When the (10-14) surface plane of Sc2N (R-3m, No. 166) is calculated with DFT-PBEsol, the γ_surf is 1.3 J m⁻². When Mg2CdSe3 (I-4m2, No. 119) is calculated with hybrid DFT (HSE06), the calculated bandgap is 2.8 eV. We ran HSE06, as a correction to r2SCAN+rVV10 on the (0001) surface plane of Bi14Te13S8 (R3, No. 146) and found that its HSE06 ionisation potential (IP) is 4.98 eV and its hybrid-functional (HSE06) electron affinity at the most stable facet is 4.46 eV. We ran r2SCAN+rVV10 on Cs3Te2S (P-62m, No. 189) and found that its volume is 48 Å³/atom. When the (111) surface plane of Heusler ScAu2In is calculated with DFT (r2SCAN), the γ_surf is 1.1 J m⁻². When ordered Mg0.2Zn0.8S (Cmc21, No. 36) is calculated with DFT (r2SCAN), the clamped-ion permittivity ε∞ computed with the r2SCAN functional is 5.01. We ran DFT (r2SCAN) on Mn2Se3 (C2/m, No. 12) and found that its elongation of the equilibrium crystal shape is 1.1, its equilibrium crystal shape (ECS) flatness is 1.103, its Wulff area fraction of the main facet family is 40 %, its weighted surface energy of the Wulff shape is 0.38 J m⁻², its energy of formation of a 5 nm nanocrystal is -0.706 eV atom⁻¹ and its ECS sphericity is 0.88. When the (010) surface of CaLaCrMoO6 (Pc) is calculated with PET-MAD, the non-dissociative CH4 adsorption energy for structures optimised and evaluated with a machine-learning interatomic potential is -0.37 eV. We ran DFT (r2SCAN) on SrEuMnO4 (I4mm, No. 107) and found that its D_calc is 6.62 g/cm3, its E_hull (compound itself excluded from the hull) is -9 meV/atom, its cohesive energy is 5.51 eV atom⁻¹ and its DOS at EF is 0.76 per eV per atom. When HfMn6GaSn5 (P-6m2, No. 187) is calculated with DFT (r2SCAN), the D_calc is 8.32 g/cm3, the E_hull (compound itself excluded from the hull) is 24 meV/atom, the cohesive energy is 3.57 eV atom⁻¹ and the DOS at EF is 0.59 per eV per atom. When Cs8Cd7In8WF48 (Cm, No. 8) is calculated with hybrid DFT (HSE06), the calculated bandgap is 0.0 eV. When Bi8Te9 (R-3m) is calculated with r2SCAN+rVV10, the incompressibility is 32 GPa.